First-principles data

Au1 Ga1 Te2 (space group P1, No. 1), Cd-on-Ga substitution (next to 1 Au and 4 Te), substituted fraction x = 1/8 / PET-MAD-S 1.6+D3(BJ) (machine-learned potential) / substitution energy: -0.12 eV
As1 Pt5 Zr1 (space group P4/mmm, No. 123), Ga-on-As substitution, substituted fraction x = 1/4 / r2SCAN+D3(BJ) / substitution energy: -1.41 eV
La5CoSn (space group P4/mmm), Au substituting for Co, 1 in 4 / DFT-PBEsol / substitution energy: -1.18 eV
Ga6 Se1 Te5, Sn-on-Ga substitution (site 2 of 6) in a sheet, substituted fraction x = 1/18 / DFT (LDA) (remark: doubtful: it includes the strain energy of another functional's geometry) / substitution energy: 1.02 eV
Al9 Mg5 (space group R3̄m, No. 166), Si-on-Al substitution (site 1 of 3), substituted fraction x = 1/36 / SG4 / substitution energy: 0.05 eV
Ge1 La2 Mg1 O6 (space group R3̄, No. 148), K-on-La substitution, substituted fraction x = 1/6 / MACE-MPA-0 (machine-learned potential) / substitution energy: 6.95 eV
Ag4 Au1 Ga1 (space group Amm2, No. 38), Ge-on-Ga substitution, substituted fraction x = 1/6 / DFT-PBEsol / substitution energy: 0.45 eV
Cu1 In1 Lu1 (space group P31m, No. 157), Sc-on-Lu substitution, substituted fraction x = 1/9 / DFT-PBEsol / substitution energy: 0.06 eV
Hf5Ge3 (space group P63/mcm), Ni substituting for Ge, 1 in 12 / DFT-r2SCAN (remark: doubtful) / substitution energy: 1.30 eV
Pd3 S4 (space group Fd3̄m, No. 227), Se-on-S substitution, substituted fraction x = 1/32 / DFT-PBEsol / substitution energy: 0.14 eV
Ge3 Mg1 Rh4 Sr2 (space group C222, No. 21), Ga-on-Ge substitution (4-fold site), substituted fraction x = 1/9 / DFT-PBEsol / substitution energy: 0.13 eV
Cu1 O4 Rh2 (space group Fd3̄m, No. 227), Se-on-O substitution, substituted fraction x = 1/16 / DFT-PBEsol (remark: doubtful) / substitution energy: 1.77 eV
mitrofanovite Pt₃Te₄, Co-on-Pt substitution (next to 3 Pt and 3 Te), substituted fraction x = 1/12 / MACE-MPA-0 (machine-learned potential) / substitution energy: 1.12 eV
Hf1 Mo1 Si8 W2 (space group Fmmm, No. 69), Al-on-Si substitution (next to 1 Mo, 5 Si and 4 W), substituted fraction x = 1/16 / r2SCAN+SOC (remark: doubtful: it includes the strain energy of another functional's geometry) / substitution energy: 0.13 eV
Heusler MnCo₂Sn, Rh-on-Co substitution, substituted fraction x = 1/16 / DFT-PBEsol / substitution energy: -0.42 eV
Ga3 In4 P3 Sb4 (space group P1, No. 1), Al-on-In substitution (site 2 of 4), substituted fraction x = 1/8 / r2SCAN+rVV10+SOC (remark: doubtful: it includes the strain energy of another functional's geometry) / substitution energy: -0.24 eV
C1 Ge1 Si2 (space group Pmc2₁, No. 26), Al-on-Si substitution (site 1 of 4), substituted fraction x = 1/16 / r2SCAN+SOC (remark: doubtful: it includes the strain energy of another functional's geometry) / substitution energy: -0.76 eV
BaRhF6 (space group R-3m), S substituting for F, 1 in 18 / DFT-PBEsol (remark: doubtful) / substitution energy: 3.08 eV
Mo1 Nb1 S3 Se1 (space group P1, No. 1), Cl-on-Se substitution, substituted fraction x = 1/6 / PET-MAD-S 1.6 (machine-learned potential) (remark: doubtful: it includes the strain energy of another functional's geometry) / substitution energy: -1.01 eV
Co2 Fe11 Ni1 Pt2 (space group Pmm2, No. 25), W-on-Fe substitution (site 5 of 7), substituted fraction x = 1/22 / DFT-r2SCAN / substitution energy: 1.36 eV
Li5AlS4 (space group P21/m), Mg substituting for Al, 1 in 4 / WC (remark: doubtful: it includes the strain energy of another functional's geometry) / substitution energy: 1.61 eV
D022 vanadium trialuminide, Bi-on-Al substitution (site 1 of 2), substituted fraction x = 1/27 / BEEF-vdW (remark: doubtful: it includes the strain energy of another functional's geometry) / substitution energy: 3.36 eV
VCo2Si3 (space group R3m), Fe substituting for Co (next to 5 Si and 3 V), 1 in 8 / DFT-PBEsol / substitution energy: 0.46 eV
B2 YbZn (space group Pm-3m), Au substituting for Zn, 1 in 16 / DFT-PBEsol / substitution energy: -1.06 eV
In3 Zn3 Zr2 (space group Pmmm, No. 47), Hf-on-Zr substitution, substituted fraction x = 1/8 / DFT-r2SCAN / substitution energy: 0.54 eV
HfNi2Si2 (space group I4/mmm), Pb substituting for Hf, 1 in 5 / PET-OMat-S (machine-learned potential) / substitution energy: 4.17 eV
MgPtAgGa (space group F-43m), Li substituting for Mg, 1 in 8 / DFT-HSE06 / substitution energy: 0.05 eV
cation-ordered rock-salt lithium orthoniobate, vanadium-on-Nb substitution, substituted fraction x = 1/4 / DFT-PBEsol / substitution energy: 1.25 eV
anti-Th3P4-type Y₄Sb₃, Si-on-Sb substitution, substituted fraction x = 1/12 / OFR2 (remark: doubtful: it includes the strain energy of another functional's geometry) / substitution energy: 0.83 eV
rhombohedral bismuth, substitutional As, substituted fraction x = 1/32 / DFT-PBEsol / substitution energy: 0.17 eV
In5GaP2Sb4 (space group P1), Sn substituting for In (site 3 of 5), 1 in 10 / DFT (LDA) (remark: doubtful: it includes the strain energy of another functional's geometry) / substitution energy: 0.63 eV
Al1 Ge1 V6 (space group Pm3̄, No. 200), As-on-Ge substitution, substituted fraction x = 1/4 / DFT-r2SCAN / substitution energy: -0.59 eV